DFT results

According to r2SCAN with HSE06 band edges, K on AlSb(001) (remark: this method failed a lab check: a barrier's change between two contacts on one III–V crystal; this method failed a lab check: a barrier's change between two nitrides or other such compounds on Si or Ge) has an E_c − E_F at the interface of 0.74 eV and an E_F − E_v at the interface of 0.83 eV.
At the r2SCAN with HSE06 band edges level, a Ru2Si contact on Si(100), with segregated C (remark: this method failed its lab check) shows an E_c − E_F at the interface of 0.83 eV and an E_F − E_v at the interface of 0.29 eV.